Relaxed structures from a DFT study of atomic F adsorbed on Co/Si-terminated CoSi2(110)

They can include metastable forms and reference structures, such as a clean host or a free molecule. Learned potentials proposed many of the starting structures, and made any amorphous part.

A slab (Co30FSi60), relaxed in rev-vdW-DF2 with the first 54 atoms held:
91
Lattice="11.3475 0 0 -3.7825 10.6985 0 0 0 22.5" pbc="T T F"
Co 0 0 6
Si 6.935 0.446 6
Si 9.456 1.337 6
Co 5.043 1.783 6
Si 0.63 2.229 6
Si 3.152 3.12 6
Co -1.261 3.566 6
Si 5.674 4.012 6
Si 8.195 4.904 6
Co 3.783 5.349 6
Si -0.63 5.795 6
Si 1.891 6.687 6
Co -2.522 7.132 6
Si 4.413 7.578 6
Si 6.935 8.47 6
Co 2.522 8.915 6
Si -1.891 9.361 6
Si 0.63 10.253 6
Si 1.261 0.446 7.891
Co 8.195 0.892 7.891
Si 3.783 1.337 7.891
Si 6.304 2.229 7.891
Co 1.891 2.675 7.891
Si 8.826 3.12 7.891
Si 0 4.012 7.891
Co 6.935 4.458 7.891
Si 2.522 4.904 7.891
Si 5.043 5.795 7.891
Co 0.63 6.241 7.891
Si 7.565 6.687 7.891
Si -1.261 7.578 7.891
Co 5.674 8.024 7.891
Si 1.261 8.47 7.891
Si 3.782 9.361 7.891
Co -0.63 9.807 7.891
Si 6.304 10.253 7.891
Co 0 0 9.783
Si 6.935 0.446 9.783
Si 9.456 1.337 9.783
Co 5.043 1.783 9.783
Si 0.63 2.229 9.783
Si 3.152 3.12 9.783
Co -1.261 3.566 9.783
Si 5.674 4.012 9.783
Si 8.195 4.904 9.783
Co 3.783 5.349 9.783
Si -0.63 5.795 9.783
Si 1.891 6.687 9.783
Co -2.522 7.132 9.783
Si 4.413 7.578 9.783
Si 6.935 8.47 9.783
Co 2.522 8.915 9.783
Si -1.891 9.361 9.783
Si 0.63 10.253 9.783
Co 8.199 0.885 11.631
Co 6.923 4.465 11.615
Co 0.629 6.25 11.635
Co 5.669 8.016 11.618
Co -0.624 9.799 11.641
Si 1.258 0.432 11.706
Si 3.797 1.319 11.688
Si 6.307 2.232 11.687
Si 8.805 3.113 11.663
Si -0.013 4.022 11.708
Si 2.516 4.921 11.687
Si 5.034 5.794 11.691
Si 7.572 6.691 11.697
Si -1.276 7.571 11.706
Si 1.278 8.475 11.706
Si 3.771 9.352 11.7
Si 6.29 10.242 11.663
Co 1.878 2.669 11.759
Si 3.317 3.175 13.417
Si 6.988 0.439 13.544
Co 9.989 3.593 13.505
Si -0.636 5.793 13.529
Si 1.883 6.676 13.532
Si -1.905 9.358 13.522
Si 0.637 10.255 13.525
Co 7.509 10.617 13.506
Si 9.445 1.331 13.586
Co 5.089 1.774 13.553
Si 0.513 2.188 13.573
Si 5.725 4.038 13.578
Si 8.11 4.918 13.56
Co 3.795 5.381 13.554
Co 8.812 7.124 13.578
Si 4.453 7.61 13.55
Si 6.88 8.401 13.565
Co 2.53 8.912 13.582
F 1.14 2.408 15.081

A slab (Co30FSi60), relaxed in rev-vdW-DF2 with the first 54 atoms held:
91
Lattice="11.3475 0 0 -3.7825 10.6985 0 0 0 22.5" pbc="T T F"
Co 0 0 6
Si 6.935 0.446 6
Si 9.456 1.337 6
Co 5.043 1.783 6
Si 0.63 2.229 6
Si 3.152 3.12 6
Co -1.261 3.566 6
Si 5.674 4.012 6
Si 8.195 4.904 6
Co 3.783 5.349 6
Si -0.63 5.795 6
Si 1.891 6.687 6
Co -2.522 7.132 6
Si 4.413 7.578 6
Si 6.935 8.47 6
Co 2.522 8.915 6
Si -1.891 9.361 6
Si 0.63 10.253 6
Si 1.261 0.446 7.891
Co 8.195 0.892 7.891
Si 3.783 1.337 7.891
Si 6.304 2.229 7.891
Co 1.891 2.675 7.891
Si 8.826 3.12 7.891
Si 0 4.012 7.891
Co 6.935 4.458 7.891
Si 2.522 4.904 7.891
Si 5.043 5.795 7.891
Co 0.63 6.241 7.891
Si 7.565 6.687 7.891
Si -1.261 7.578 7.891
Co 5.674 8.024 7.891
Si 1.261 8.47 7.891
Si 3.782 9.361 7.891
Co -0.63 9.807 7.891
Si 6.304 10.253 7.891
Co 0 0 9.783
Si 6.935 0.446 9.783
Si 9.456 1.337 9.783
Co 5.043 1.783 9.783
Si 0.63 2.229 9.783
Si 3.152 3.12 9.783
Co -1.261 3.566 9.783
Si 5.674 4.012 9.783
Si 8.195 4.904 9.783
Co 3.783 5.349 9.783
Si -0.63 5.795 9.783
Si 1.891 6.687 9.783
Co -2.522 7.132 9.783
Si 4.413 7.578 9.783
Si 6.935 8.47 9.783
Co 2.522 8.915 9.783
Si -1.891 9.361 9.783
Si 0.63 10.253 9.783
Co 8.189 0.899 11.64
Co 1.896 2.682 11.618
Co 6.936 4.448 11.634
Co 0.642 6.233 11.614
Co -0.634 9.813 11.632
Si 1.275 0.455 11.663
Si 3.793 1.346 11.699
Si 6.287 2.223 11.707
Si 8.841 3.127 11.707
Si -0.008 4.008 11.696
Si 2.531 4.904 11.691
Si 5.048 5.777 11.687
Si 7.578 6.675 11.708
Si -1.24 7.585 11.663
Si 1.258 8.467 11.686
Si 3.768 9.379 11.689
Si 6.307 10.267 11.705
Co 5.686 8.03 11.76
Si 4.247 7.522 13.418
Co 0.056 0.08 13.506
Si 6.929 0.444 13.526
Si 9.469 1.34 13.524
Si 5.682 4.022 13.533
Si 8.2 4.905 13.53
Co -2.425 7.105 13.506
Si 0.578 10.259 13.543
Co 5.035 1.785 13.582
Si 0.683 2.296 13.563
Si 3.112 3.088 13.55
Co -1.247 3.574 13.579
Co 3.769 5.317 13.554
Si -0.545 5.78 13.559
Si 1.839 6.66 13.578
Si 7.051 8.51 13.574
Co 2.475 8.924 13.554
Si -1.881 9.366 13.585
F 6.425 8.289 15.082
